isotropic Eliashberg theory in PBEsol run on FeSi-type PdAl finished: superconducting temperature by isotropic Eliashberg theory = 0.0 K